{"compound": "Ti2N", "space_group": "P4_2/mnm, No. 136", "system": "Bi diffusion by exchange with a vacancy, on Ti's site, paired with a vacancy of Ti", "method": "DFT-r2SCAN", "m_Bi at the TS [μ_B]": 0.02, "defect relaxation volume in the saddle-point configuration [Å³]": 3.3, "d_min(Bi-Ti) at the TS [angstrom]": 2.73, "d_min(Bi-N) at the TS [angstrom]": 2.75}